Compound; System; Functional; Remark; Result
clean (10-10) surface of AlN; "Hf atom (in C9H24HfN3; bonded to 3 N, and to 2 N of the surface) of reacted Hf(NEtMe)4 (split into C9H24HfN3 (on Al and N) and C3H8N (on Al)), 0.59 nm⁻² coverage"; HSE06 ΔSCF on r2SCAN+rVV10 geometries; "not checked against measurements; other products may be lower; less sure for a transition metal in a compound"; Hf 4f7/2 core-level shift with respect to Hf bound to 4 N in gas-phase TEMAH 1.17 eV
bare amorphous Al2O3; one impact of a neutral 15 eV Ar atom, incident along the normal, on a line that passes 0.79 Å from O 0.6 Å below the top and 0.88 Å from Al 1.2 Å below the top, slab at 0 K; RPBE on r2SCAN geometries; "not checked against measurements; one trajectory, not a mean; a learned potential made the glass"; energy of the relaxed post-impact slab and all outgoing species at rest, relative to the initial slab plus the isolated projectile 1.87 eV